DFT results

orthorhombic dipotassium ditelluride in Pbam was studied in DFT-r2SCAN (remark: without LO-TO splitting), where its highest phonon wavenumber at q = 0 (without LO–TO splitting) equals 158 cm^-1.
Within DFT-HSE06, rhombohedral Sc₄GaN₅ in R3̄m (remark: without LO-TO splitting) is found to have a highest phonon wavenumber at q = 0 (without LO–TO splitting) of 704 cm^-1.